DFT-r2SCAN run on InAl3As4 (P-43m), lanthanum substitutional on aluminum, ordered alloy finished: distance from the La atom to its nearest neighbour, As (charge +1) = 2.83 Å, displacement of the La atom from the lattice site (charge +1) = 0.62 Å, distance from the La atom to its nearest neighbour, As (charge 0) = 2.86 Å, displacement of the La atom from the lattice site (charge 0) = 0.09 Å